Simulation summary

Crystal & Symmetry & System & Theory & Remark & Result & experimental value \\
\hline
MoSeTe & P$\bar{3}$m1, no. 164 & - & PBE+D3(BJ) & - & enthalpy of formation -0.4 eV/atom & - \\
hafnium tin sulfide (HfSn$_3$S$_8$) & Cm, no. 8 & neutral $\mathrm{V_{S}}$ defect (site 1 of 8), 24-atom cell, chemical potentials of the pure elements & DFT (r2SCAN) & doubtful: it includes the strain energy of another functional's geometry & E$_f$ 1.9 eV & - \\
Hf$_2$GeSi$_3$ & C2, no. 5 & (100) surface plane, t$_{film}$ = 8.8 Å & DFT (PBEsol) & - & surface energy per unit area 1.9 J m-2 & - \\
cadmium lead oxide (CdPbO$_2$) & P2$_1$/m, no. 11 & - & DFT (PBE) & doubtful: it includes the strain energy of another functional's geometry & enthalpy of formation -0.9 eV/atom & - \\
CoNiGeSi & Pmn2$_1$, no. 31 & - & PET-OMat-S (machine-learned potential) & - & average volume per atom 13 Å³/atom & - \\
hafnium zirconium sulfide (HfZrS$_4$) & C2/m, no. 12 & free-standing 2D crystal, 3-layer slab & HSE06@PBE & - & E$_{vac}$ − E$_{CBM}$ 4.9 eV & - \\
hafnium carbide (Hf$_8$C$_5$) & R$\bar{3}$m, no. 166 & $\mathrm{Ti_{Hf}}$ defect (3-fold site), 1 of 16 replaced & DFT (LDA) & - & electronic density of states near the Fermi level (within about 0.4 eV) 0.417 states/eV per atom & - \\
zinc-blende GaSb & F-43m & - & DFT (PBEsol) & - & G$_{Hill}$ 30.45 GPa; modulus of elasticity (Hill average) 76.16 GPa; c$_{11}$ 79.52 GPa; c$_{12}$ 36.64 GPa; c$_{44}$ 38.51 GPa; Poisson's ratio (Voigt–Reuss–Hill average) 0.251 & shear modulus 35.4 GPa (zincblende, isotropic polycrystal average), Young's modulus 76 GPa (cubic, 298 K), C11 88.5 GPa (single crystal, 298 K, adiabatic), C12 40.33 GPa (cubic, single crystal, 298 K), C44 43.16 GPa (single crystal, 298 K), Poisson's ratio 0.31 (zincblende) \\